Crystal; Space group; Case; Method; Remark; Result
SrRuSn3; I4mm; -; LAK; -; E_f -0.27 eV/atom
Cs4BeP2; R-3m; -; DFT (PBEsol); -; "directional harmonic mean hole mass ⟨1/mh*⟩⁻¹ 1.069 m_e; arithmetic mean of the Voigt and Reuss shear moduli 7.32 GPa; VRH-averaged elastic modulus E 18.99 GPa; stiffness matrix element C11 26.92 GPa; stiffness matrix element C12 12.67 GPa"
BaAuO2; C2/m; -; DFT-LDA; -; E_f -1.78 eV/atom
ordered In0.5Al0.5Sb0.25As0.75; P-4m2; -0.75% uniaxial strain along [001]; HSE06 hybrid DFT; -; lowest optical-branch frequency at the BZ center (negative for an imaginary mode) 41.60 cm⁻¹
MnGaAl; P42/mmc; -; AM05; -; volume 15.4 Å³/atom
CaMo2O5; P21/m; +3% biaxial strain in the (100) plane; DFT (PBEsol); doubtful: it relaxed to a cell whose proportions differ from the given one's by over 8%; lowest optical-branch frequency at the BZ center (negative for an imaginary mode) 30.76 cm⁻¹
TeSe2; C2/m; +1% uniaxial strain along [001]; optB86b-vdW; doubtful: it relaxed to a cell whose proportions differ from the given one's by over 8%; "ΔE vs. the undeformed cell 0.448 meV atom⁻¹; stress along the uniaxial loading direction (positive for tension) 0.533 GPa"
Li2ThSnSe4; P2/m; -2% biaxial strain in the (001) plane; HSE06 hybrid DFT; -; calculated lowest direct band-gap energy E_dir 1.358 eV